DFT results

Task: estimate the r2SCAN result for the (21-32) surface of BaAu5 (P6/mmm).
Answer: surface energy 0.8 J/m^2

Task: estimate the r2SCAN result for TiAsTe (011) (Immm, no. 71).
Answer: surface energy 0.3 J/m^2

Task: estimate the r2SCAN+rVV10 result for AlLi (110) (Pm-3m, no. 221).
Answer: surface energy 0.7 J/m^2

Task: estimate the PBE result for B19 Mg0.5Cd0.5 (111).
Answer: surface energy 0.6 J/m^2